Computed values

At the RPBE on rescaled r2SCAN geometries level, interstitial O in Ta2C [P-3m1] (most stable site, O taken from O2 gas) (remark: not checked against measurements) shows a solution energy (without zero-point energy) of -1.64 eV and a solution energy (with zero-point energy from r2SCAN) of -1.57 eV.

At the r2SCAN-D4//ωB97X-D3(BJ) level, the entrance complex for the ScBr2 + GeH3Br abstraction channel of the gas-phase ScBr3 + GeH3 reaction (2S+1 = 2) (remark: not checked against measurements) shows an enthalpy at 298 K relative to the separated reactants of -54.5 kJ/mol.

According to r2SCAN on r2SCAN+rVV10 geometries, W-site-doped 2H-WSe2 (P63/mmc) with an atomic ratio Hf/(W + Hf) of 4.17% (6.7×10²⁰ cm⁻³) (layered bulk crystal, periodic neutral dopants, pristine r2SCAN+rVV10 cell, no SOC) (remark: not checked against measurements; one dopant per cell can't show mixed charge states) has a number of free holes per dopant of 2.

At the PBEsol level, SnSiSSe in SnS-type monolayer form, Si and Se up, Sn and S down (in a form that is relaxed from a start with the two planes slid opposite ways, and the metals close together between the chalcogens, on the polar form's lattice) (remark: not checked against measurements) shows an energy relative to the polar form of -117.51 meV per 4-atom cell.

At the r2SCAN level, Au on Si's site next to N on Si's site in diamond cubic Si [Fd-3m] (in its lowest form at each charge) shows a relaxation volume (charge +1, Fermi level at the valence band top) of -17.9 Å³, a relaxation volume (charge +1, Fermi level at the conduction band bottom) of -20.8 Å³, a slope of the formation energy with tensile biaxial strain in the (001) plane (charge +1, Fermi level at the valence band top, minimum over orientations) of 89 meV/%, a slope of the formation energy with tensile biaxial strain in the (001) plane (charge +1, Fermi level at the valence band top, maximum over orientations) of 161 meV/%, a slope of the formation energy with tensile strain under uniaxial stress along [110] (charge +1, Fermi level at the valence band top, minimum over orientations) of -4 meV/% and a slope of the formation energy with tensile strain under uniaxial stress along [110] (charge +1, Fermi level at the valence band top, maximum over orientations) of 156 meV/%.

According to RPBE on rescaled r2SCAN geometries, N trapped at a vacancy of Al in Ni3Al [Pm-3m] (N next to 5 Ni, one Ni atom moved from its own site to a site of Al, including the vacancy's formation, N taken from NH3 with release of H2, removed Al referred to the pure element) (remark: not checked against measurements; run without spin, though r2SCAN would give the crystal moments) has a solution energy (without zero-point energy) of 4.09 eV and a solution energy (with zero-point energy from r2SCAN) of 3.70 eV.

At the DD-PBE0 on HSE06 geometries level, Ca_Ga-Ge_Ga in beta-gallium oxide (charge +1, spin 1/2, on the Ga site with 4 O at a mean 1.84 Å and the Ga site with 6 O at a mean 2.00 Å, about C1 symmetry, nucleus: Ga with 6 O at 1.94 to 2.09 Å, 4.4 Å from the atom with the most spin) (remark: the isotropic part lacks core polarization) shows an isotropic ⁶⁹Ga hyperfine coupling a of -7.34 MHz and an axial ⁶⁹Ga hyperfine coupling b (A∥ = a + 2b) of 0.67 MHz.

According to r2SCAN+rVV10, an O atom (in C12H10Co2O6; bonded to C, and to Al of the surface; O-C 1.19 Å, O-surface Al 2.02 Å) of reacted dicobalt hexacarbonyl tert-butylacetylene (rearranged) on AlN(10-10) (clean surface) (at a coverage of 0.59/nm²) (remark: other products may be lower) has a height above the adsorbate-free surface's top heavy atom of 1.9 Å.

At the r2SCAN level, a Zn atom (bonded to 5 O; 2.81 Å from the defect) at interstitial H (charge +1; as a hydroxyl; nearest metals Zn at 2.3 Å, Zn at 2.4 Å, Zn at 2.5 Å, Zn at 2.5 Å and Zn at 2.8 Å) in amorphous In-Zn oxide (In:Zn = 1:5) (remark: such values missed their lab check; a learned potential made the glass) shows a quadrupole coupling C_Q of ⁶⁷Zn of 16.4 MHz and a field-gradient asymmetry η of 0.30.

At the PBEsol on rescaled r2SCAN geometries level, the bound H–vacancy pair, with the vacancy on the B site, in hafnium diboride [P6/mmm] (H neighboring 1 B, incl. B vacancy formation, μ_H from H2(g), μ_B from pure B) (remark: not checked against measurements) shows a solution energy (without zero-point energy) of 2.61 eV and a solution energy (with zero-point energy from r2SCAN) of 2.66 eV.

At the r2SCAN level, interstitial-type O defect near the boundary of non-crystalline HfO2 on non-crystalline InGaZn4O7 (0.5 Å inside a-InGaZn4O7 from interface 1, coordinated by 2 O (q = +2) or by 2 Hf and 1 Zn (q = -2), EF = EV of a-InGaZn4O7, O2 molecule reference) (remark: one site in one model; the defect moves or rebonds away from this site; not checked against measurements) shows a formation energy (charge 0) of 0.33 eV and a formation energy (charge -1) of 1.32 eV.

According to B2GP-PLYP-D3(BJ)//ωB97X-D3(BJ), the gas-phase dissociation Si(OMe)3(Me-amd) → Si(OMe)2(Me-amd) + OCH3 (Me-amd: N,N'-dimethylacetamidinato) (remark: not checked against measurements) has a bond dissociation energy at 0 K of 4.75 eV.